At the GGA-PBEsol level, CsCu2BiCl6 in R-3, No. 148 (-2% uniaxial strain along [0001]) shows a cell volume per atom of 32 Å3/atom.